Computed values

Calculations on Fe3AlC (Pm-3m, cubic) (same cell size and shape as Ti3AlC) with PBE yield a density of states within about 0.2 eV of the Fermi level of 1.220 states/eV per atom, a spin polarisation near the Fermi level of -68.09 %, a largest spin moment on one atom of 2.374 μB, a Drude plasma energy (mean over directions) of 3.139 eV and a resistivity times mean free path, ρλ (mean over directions) of 12.67 10⁻¹⁶ Ω m².
Calculations on PdGe (Pmma) with r²SCAN yield a density of states within about 0.2 eV of the Fermi level of 0.325 states/eV per atom.
With PBEsol, we obtain for GeCSi6 (Cm) a density of states within about 0.2 eV of the Fermi level of 0.105 states/eV per atom.
With SCAN, we obtain for YTaPt2 (Amm2) a density of states within about 0.2 eV of the Fermi level of 0.479 states/eV per atom and a mean Fermi velocity of 4.115 10⁵ m/s.
Calculations on TiSTe (P-6m2, hexagonal) with TPSS yield a density of states within about 0.2 eV of the Fermi level of 0.747 states/eV per atom, a spin polarisation near the Fermi level of 26.86 % and a largest spin moment on one atom of 0.196 μB.
With r²SCAN, we obtain for hafnium lead carbide MAX phase a density of states within about 0.2 eV of the Fermi level of 0.351 states/eV per atom.
Calculations on NbPt2Te6 (C2/m) with vdW-DF-cx yield a density of states within about 0.2 eV of the Fermi level of 0.748 states/eV per atom.
With optB88-vdW, we obtain for titanium disulphide (TiS2) (P-3m1, trigonal) (remark: doubtful) a density of states within about 0.2 eV of the Fermi level of 0.128 states/eV per atom.
Calculations on Hf5Al2C3 (R-3m, rhombohedral) (same cell size and shape as Ti5Al2C3) with PBEsol yield a density of states within about 0.2 eV of the Fermi level of 0.303 states/eV per atom.
With LAK, we obtain for CsLaBi (I4/mmm, tetragonal) a density of states within about 0.2 eV of the Fermi level of 0.474 states/eV per atom.
With PBEsol, we obtain for Cs2TlVF6 (Fm-3m, cubic) (remark: doubtful: the average over energy may be far from the value at the Fermi level itself, and can even change the other way) a density of states within about 0.2 eV of the Fermi level of 0.764 states/eV per atom.
Calculations on MnCo7 (P4/mmm) (+3% biaxial strain in the (001) plane) with PBEsol yield a density of states within about 0.2 eV of the Fermi level of 1.251 states/eV per atom, a spin polarisation near the Fermi level of -61.83 %, a largest spin moment on one atom of 2.870 μB, an energy relative to the unstrained cell of 9.744 meV/atom and a mean in-plane stress, positive in tension of 5.386 GPa.
Calculations on trinickel nitride (Ni3N) (P6322, hexagonal) with PBEsol yield a density of states within about 0.2 eV of the Fermi level of 0.567 states/eV per atom.
Calculations on trigonal barium silicide (P-3m1, trigonal) ((0001)-plane biaxial strain: -4.5%) with PBE yield a density of states within about 0.2 eV of the Fermi level of 0.282 states/eV per atom, a mean Fermi velocity of 5.552 10⁵ m/s, an energy relative to the unstrained cell of 45.60 meV/atom and a mean in-plane stress, positive in tension of -6.741 GPa.
Calculations on WAl2 (Fm-3m, cubic) with PBEsol yield a density of states within about 0.2 eV of the Fermi level of 1.140 states/eV per atom and a mean Fermi velocity of 3.805 10⁵ m/s.
Calculations on Al (Fm-3m) (started as R-3m) with optB88-vdW yield a density of states within about 0.2 eV of the Fermi level of 0.408 states/eV per atom, a mean Fermi velocity of 14.59 10⁵ m/s, a shear modulus (Hill average) of 18.49 GPa, a Young's modulus (Hill average) of 50.89 GPa and an energy relative to the hcp structure of -31.28 meV/atom. Experimentally, Al (Fm-3m) has a shear modulus of 26.2 GPa (high purity, annealed) and a Young's modulus of 70 GPa (fcc).
Calculations on SrCuOS (Pm, monoclinic) (uniaxial strain ε = -1% along [100]) with RPBE yield a density of states within about 0.2 eV of the Fermi level of 0.374 states/eV per atom.
With LAK, we obtain for Mo4N3 (I4/mmm, tetragonal) a density of states within about 0.2 eV of the Fermi level of 0.883 states/eV per atom.
Calculations on Pb2CuCdO4 (P4/mmm, tetragonal) (6 GPa) with r²SCAN+SOC yield a density of states within about 0.2 eV of the Fermi level of 0.103 states/eV per atom.
Calculations on TiNbO4 (Cmmm, orthorhombic) (uniaxial strain ε = -2.25% along [100]) with r²SCAN yield a density of states within about 0.2 eV of the Fermi level of 0.585 states/eV per atom, an energy relative to the unstrained cell of 8.389 meV/atom and a uniaxial stress, positive in tension of -10.85 GPa.
Calculations on HfVSe4 (P2/m) with LDA (VWN) yield a density of states within about 0.2 eV of the Fermi level of 0.561 states/eV per atom, a spin polarisation near the Fermi level of 51.57 % and a largest spin moment on one atom of 0.941 μB.
With PBE, we obtain for a sheet of VSe2 (+0.5% biaxial strain in its plane) (remark: not the ground state; doubtful) a density of states within about 0.2 eV of the Fermi level of 0.489 states/eV per atom, a spin polarisation near the Fermi level of -10.13 % and a largest spin moment on one atom of 0.718 μB.
Calculations on SiTeBr2 (C2/m, monoclinic) with LDA (remark: doubtful) yield a density of states within about 0.2 eV of the Fermi level of 0.300 states/eV per atom.
Calculations on Sr2ZrRuO6 (I4/m, tetragonal) with PBEsol yield a density of states within about 0.2 eV of the Fermi level of 0.258 states/eV per atom and a spin polarisation near the Fermi level of -93.87 %.
Calculations on HfNbP2 (P-6m2, hexagonal) (uniaxial strain ε = +1.5% along [1-100]) with PBE yield a density of states within about 0.2 eV of the Fermi level of 0.420 states/eV per atom.
Calculations on Ta3Nb3Pb2 (R32, rhombohedral) with PBEsol yield a density of states within about 0.2 eV of the Fermi level of 1.207 states/eV per atom.
With PBEsol, we obtain for Bi2FeAlO6 (I4/m) a density of states within about 0.2 eV of the Fermi level of 0.477 states/eV per atom, a spin polarisation near the Fermi level of -97.90 % and a largest spin moment on one atom of 0.864 μB.
Calculations on PdAg3 (Cmmm, orthorhombic) with RPBE+SOC yield a density of states within about 0.2 eV of the Fermi level of 0.298 states/eV per atom and a mean Fermi velocity of 9.046 10⁵ m/s.
With MS2, we obtain for CoPtSi2 (P21, monoclinic) ((010)-plane biaxial strain: +1.5%) a density of states within about 0.2 eV of the Fermi level of 0.375 states/eV per atom.
With rSCAN, we obtain for PtAgCu2 (R-3m, rhombohedral) (same cell size and shape as NiAgCu2) a density of states within about 0.2 eV of the Fermi level of 0.284 states/eV per atom and a mean Fermi velocity of 10.22 10⁵ m/s.
With PBEsol, we obtain for MnIrGa2 (P4/mmm, tetragonal) (uniaxial strain ε = -1% along [100]) a density of states within about 0.2 eV of the Fermi level of 0.381 states/eV per atom, a mean Fermi velocity of 5.719 10⁵ m/s, a spin polarisation near the Fermi level of -12.91 %, a largest spin moment on one atom of 2.388 μB, an energy relative to the unstrained cell of 0.908 meV/atom and a uniaxial stress, positive in tension of -2.167 GPa.
With GFN1-xTB (tight binding), we obtain for a sheet of NbSe2 (on the lattice of MoSe2) a density of states within about 0.2 eV of the Fermi level of 1.599 states/eV per atom.